1. [Pt(C3H2O4)(OH)(H2O)]⁻ anion in water, square planar, singlet, ligand bound by 2 carboxyl O; ligand, in any protonation state: malonate: ωB97M-V/SMD//B3LYP-D4 with no outer waters Pt charge in Knizia's intrinsic atomic orbital scheme 0.87 e, malonate group charge from IAO analysis -1.44 e, total IAO partial charge of the H₂O ligand 0.20 e, partial charge on the hydroxide ligand from intrinsic atomic orbital analysis -0.63 e, charge of the most positive hydrogen atom in the intrinsic atomic orbital basis 0.449 e